DFT results

Calculations on H2 adsorbed on Ru(cymene)(chd)-dosed a-TiO₂, 4.1 OH/nm², i.e. O-H* + Ru(cymene)(chd) → O-Ru(cymene)(chd·H)* (1.46 nm² periodic slab, gas held at 10 Pa) with transition-state theory on HSE06-D3(BJ)//r2SCAN+rVV10 (remark: not checked against measurements; one patch of a glass that a learned potential made) yield a log10 of the equilibrium fractional coverage by the intact molecule at 250 °C, ignoring reactions of -7.6.

With transition-state theory on r2SCAN+rVV10, we obtain for H2 adsorbed on a full inhibitor layer of CF3COOH (bound by CF3COOH → C2OF3* + O* + ½ H2; 3.4 per nm²) on W (110), bare (1.48 nm² periodic slab, gas held at 10 Pa) (remark: this method missed its lab check on layers' densities and losses) a log10 of the equilibrium fractional coverage by the intact molecule at 250 °C, ignoring reactions of -9.6.

With transition-state theory on HSE06-D3(BJ)//r2SCAN+rVV10, we obtain for tricarbonyl(trimethylenemethane)ruthenium adsorbed on bare a-Al₂O₃ (1.11 nm² periodic slab, gas held at 10 Pa) (remark: not checked against measurements; one patch of a glass that a learned potential made; the adsorbed molecule has a nearly broken bond) a log10 of the equilibrium fractional coverage by the intact molecule at 250 °C, ignoring reactions of -1.1.

With transition-state theory on rev-vdW-DF2//r2SCAN+rVV10, we obtain for tetrakis(dimethylamido)hafnium adsorbed on a full inhibitor layer of 1-octanethiol (bound by OctSH → C8H17S* + ½ H2; 5.7 per nm²), less one molecule per cell, on bare Ru(0001) (1.57 nm² cell, gas at 10 Pa) (remark: not checked against measurements; the reference layer relaxed to a lower form; with estimated vibrations) a log10 of the equilibrium fractional coverage by the intact molecule at 250 °C, ignoring reactions of -10.8.